Task: estimate the DFT (r2SCAN) result for SnAuV2 [I4/mmm].
Answer: Néel temperature T_N 1390 K, T_MFA 1950 K, T_CW -2110 K, energy span of the magnon dispersion 490 meV, maximum magnon velocity 170 km s⁻¹ and minimum spin-wave velocity 110 km s⁻¹